First-principles data

* orthorhombic Y₂Co₃RuSi₂Ge₂ in Pmm2, 1/1 SL: MGGAC (remark: doubtful) largest atomic spin magnetic moment 0.602 μB